- free-standing (011) slab of polar orthorhombic (Pca21) Hf0.5Zr0.5O2 with 8 cation layers, P ∥ c, alternating Hf/Zr planes, 1 NH3(ads)/37 Å² on each face: r2SCAN+rVV10 (remark: not checked against measurements; it may have no barrier to the lower form; sensitive to the arrangement of H; only metastable; the k-mesh can miss a band edge) ionisation energy (polarization's positive face) 3.70 eV, ionisation energy (polarization's negative face) 5.78 eV, electron affinity (polarization's positive face) 1.71 eV, electron affinity (polarization's negative face) 3.79 eV, calculated band gap (counting any surface states) 1.99 eV
- a free-standing (001) film of 10 cation layers cut from brookite (Pbca) TiO2, indexed on a 9.2 × 5.4 × 5.1 Å cell, bare: r2SCAN+rVV10 (remark: not checked against measurements; the k-mesh can miss a band edge) ionisation energy (mean of both faces) 7.50 eV, electron affinity (mean of both faces) 4.75 eV, calculated band gap (counting any surface states) 2.75 eV
- free-standing (101) slab of polar orthorhombic (Pca21) ZrO2 with 6 cation layers, polar axis [001], coverage of 3 H2O per 37 Å² on each face, with 1 H⁺ per 37 Å² shifted from the positive face to the negative face: r2SCAN+rVV10 (remark: not checked against measurements; sensitive to the arrangement of H; the k-mesh can miss a band edge) ionisation energy (polarization's positive face) 6.78 eV, ionisation energy (polarization's negative face) 5.53 eV, electron affinity (polarization's positive face) 2.44 eV, electron affinity (polarization's negative face) 1.19 eV, calculated band gap (counting any surface states) 4.33 eV
- isolated slab with 4 metal-atom layers built from bulk antipolar Pbca HfO2 in the (211) orientation, indexing cell: 10.0 × 5.2 × 5.0 Å, adsorbates: none: one-shot HSE06 on r2SCAN+rVV10 orbitals and geometries (remark: not checked against measurements; the k-mesh can miss a band edge) ionisation energy (mean of both faces) 7.81 eV, electron affinity (mean of both faces) 2.25 eV, calculated band gap (counting any surface states) 5.57 eV
- 5-cation-layer free-standing (10-10) slab of hexagonal wurtzite AlN (P63mc), before adsorption: r2SCAN+rVV10 (remark: not checked against measurements; the k-mesh can miss a band edge) ionisation energy (mean of both faces) 6.05 eV, electron affinity (mean of both faces) 2.47 eV, calculated band gap (counting any surface states) 3.58 eV
- a free-standing (001) film of 4 cation layers cut from θ (C2/m) Al2O3, indexed on a 11.8 × 2.9 × 5.6 Å cell, bare: r2SCAN+rVV10 (remark: the same calculation in HSE06 missed its lab check; it may have no barrier to the lower form; only metastable; the k-mesh can miss a band edge) ionisation energy (from the bulk band edge, mean of both faces) 7.68 eV
- a free-standing (100) film of 6 cation layers cut from polar orthorhombic (Pca21) Hf0.5Zr0.5O2, polar axis c, Hf and Zr in alternate planes, 1×2 cell, bare, doped with 1 Ge for Hf per 51 Å² cell, dopants in the second cation layer at the face with the lower vacuum level before doping: one-shot HSE06 on r2SCAN+rVV10 orbitals and geometries (remark: not checked against measurements; the k-mesh can miss a band edge) ionisation energy (face with the higher vacuum level before doping) 8.36 eV, ionisation energy (face with the lower vacuum level before doping) 8.23 eV, electron affinity (face with the higher vacuum level before doping) 3.16 eV, electron affinity (face with the lower vacuum level before doping) 3.03 eV, calculated band gap (counting any surface states) 5.20 eV
- free-standing rock-salt (Fm-3m) ZnO(100) slab with 4 cation layers, before adsorption: one-shot HSE06 on r2SCAN+rVV10 orbitals and geometries (remark: this method missed its lab check; the k-mesh can miss a band edge) ionisation energy (from the bulk band edge, mean of both faces) 6.30 eV
- a free-standing (001) film of 6 cation layers cut from monoclinic (P21/c) HfO2, 2×1 cell, bare, doped with 2 Gd for Hf and 1 O vacancy per 53 Å² cell, dopants in the second cation layer: r2SCAN+rVV10 (remark: not checked against measurements; includes a move of the O vacancy to the surface; the k-mesh can miss a band edge; 4f levels left out) ionisation energy (face near the dopants) 6.30 eV, ionisation energy (far face) 7.41 eV, electron affinity (face near the dopants) 2.78 eV, electron affinity (far face) 3.89 eV, calculated band gap (counting any surface states) 3.52 eV